Simulation summary

[HSE06 on r2SCAN geometries] amorphous InGaZnO4 of low density (5.24 g/cm³), Zn atom (bonded to 4 O; 3.91 Å from the defect) at interstitial H (charge -1; as H on metal; nearest metals In at 1.9 Å, In at 2.1 Å, Ga at 3.1 Å, Zn at 3.3 Å and Zn at 3.5 Å) (remark: such values missed their lab check; a learned potential made the glass; usually not the lowest form at this charge): quadrupole coupling C_Q of ⁶⁷Zn = 23.1 MHz
[r²SCAN] amorphous InGaZnO_x (In/Ga/Zn molar ratio 1/1/4), Zn atom (bonded to 4 O at 1.97 to 2.04 Å), quenched sample no. 2, free of defects (remark: such values missed their lab check; a learned potential made the glass): quadrupole coupling C_Q of ⁶⁷Zn = 11.7 MHz, field-gradient asymmetry η = 0.71
[HSE06 on r2SCAN geometries] amorphous InGaZnO_x (In/Ga/Zn molar ratio 1/3/6), Zn atom (bonded to 4 O; 3.88 Å from the defect) at interstitial H (charge +1; as a hydroxyl; nearest metals Zn at 2.4 Å, Zn at 2.5 Å, Zn at 2.7 Å, Ga at 2.9 Å and In at 2.9 Å) (remark: such values missed their lab check; a learned potential made the glass): quadrupole coupling C_Q of ⁶⁷Zn = 17.6 MHz
[HSE06 on r2SCAN geometries] amorphous In-Zn mixed oxide with a molar In-to-Zn ratio of 1:3, Zn atom (neighbours O at 1.87, 1.95 and 2.02 Å; H at 1.64 Å; nearest metal Zn at 2.75 Å; 1.64 Å from the defect) at an O vacancy holding one H (charge +1; as H on metal; the missing O was bonded to 4 Zn; nearest metals Zn at 1.7 Å, Zn at 2.0 Å, Zn at 2.4 Å, Zn at 2.6 Å and Zn at 3.4 Å) (remark: such values missed their lab check; a learned potential made the glass; includes a lasting rearrangement of the glass): quadrupole coupling C_Q of ⁶⁷Zn = 17.9 MHz, field-gradient asymmetry η = 0.46
[LAK on r2SCAN geometries] amorphous In-Zn mixed oxide with a molar In-to-Zn ratio of 1:1, Zn atom (bonded to 3 O; to 4 O without the defect; 2.72 Å from the defect) at interstitial H (charge -1; as a hydroxyl; nearest metals In at 2.6 Å, In at 2.6 Å, Zn at 2.7 Å, In at 2.7 Å and Zn at 2.7 Å) (remark: such values missed their lab check; a learned potential made the glass; the structure isn't a minimum in HSE06; it may ionize in a larger cell; metals trap two of the electrons, and in HSE06 such forms are almost never as stable as charge +1; includes a lasting rearrangement of the glass): quadrupole coupling C_Q of ⁶⁷Zn = 50.7 MHz
[HSE06 on r2SCAN geometries] amorphous Ga-Zn oxide (Ga:Zn = 1:5), Zn atom (neighbours O at 1.94, 1.96 and 2.03 Å; H at 1.72 Å; nearest metal Zn at 2.67 Å; 1.72 Å from the defect) at an O vacancy holding one H (charge -1; as H on metal; the missing O was bonded to 4 Zn; nearest metals Zn at 1.4 Å, Zn at 1.6 Å, Zn at 1.8 Å, Zn at 2.2 Å and Zn at 3.6 Å) (remark: such values missed their lab check; a learned potential made the glass; metals trap two of the electrons, and in HSE06 such forms are almost never as stable as charge +1; the sign means little, as η is near 1): quadrupole coupling C_Q of ⁶⁷Zn = -23.4 MHz, field-gradient asymmetry η = 0.94